Computed values

At the PBEsol level, a (110) slab of PtRh in P4/mmm (11.6 Å thick layer) shows a γ_surf of 2.52 J m-2.
At the PET-OMat-S (machine-learned potential) level, a (010) slab of Al2AsSb in Cm (10.6 Å thick layer) shows a γ_surf of 0.34 J m-2.